DFT results

monoclinic CdSr₃CaO₅ (cadmium strontium calcium oxide) (Cm) by GGA-PBEsol → mixing energy relative to CdSr₄O₅ and CdCa₄O₅ in the C2/m structure 13.97 meV atom⁻¹